(001)-oriented Ba3RhNb4O15 surface [P4/mbm]
functional: r2SCAN
surface energy γ: 1.03 J/m^2

(11-20)-oriented Mn2Co3 surface [R-3m]
functional: r2SCAN
surface energy γ: 2.30 J/m^2

SrCaAg2Bi2 [P21/m], (101) surface
functional: r2SCAN+rVV10
surface energy γ: 0.70 J/m^2

(20-23)-oriented Zr3O surface [P6_222]
functional: PBEsol
surface energy γ: 1.95 J/m^2

(110)-oriented Li2InGaSe4 surface [I-4]
functional: r2SCAN+rVV10
surface energy γ: 0.56 J/m^2

(001)-oriented BaPtI4 surface [I4/mcm]
functional: r2SCAN
remark: may be polar
surface energy γ: 0.87 J/m^2

(001)-oriented Sr2CaY2Fe2Nb2As2N6S surface [I4/mmm]
functional: r2SCAN
surface energy γ: 0.51 J/m^2

(01-14)-oriented ZnGaAlAs2S surface [P3m1]
functional: r2SCAN
surface energy γ: 0.69 J/m^2

(01-12)-oriented LiNbO3-type MnSnO3 surface
functional: r2SCAN
remark: may be polar
surface energy γ: 1.30 J/m^2

(110)-oriented ScTi4Mn2 surface [I4/mmm]
functional: PBEsol
surface energy γ: 2.02 J/m^2

(100)-oriented Zn9Be2Mn2As2Te10 surface [P-4m2]
functional: r2SCAN+rVV10
surface energy γ: 0.58 J/m^2

(101)-oriented CaBe5P4 surface [P2/m]
functional: r2SCAN
surface energy γ: 0.66 J/m^2

(01-18)-oriented La3Rh2Sb3 surface [R-3m]
functional: r2SCAN
surface energy γ: 0.74 J/m^2

(118)-oriented InGaGe2Te surface [I-4m2]
functional: r2SCAN+rVV10
surface energy γ: 0.72 J/m^2

(20-1)-oriented Zr4PtSi4 surface [C2/m]
functional: r2SCAN
surface energy γ: 1.94 J/m^2

Hf2V2C3 [C2/m], (31-1) surface
functional: r2SCAN
surface energy γ: 2.12 J/m^2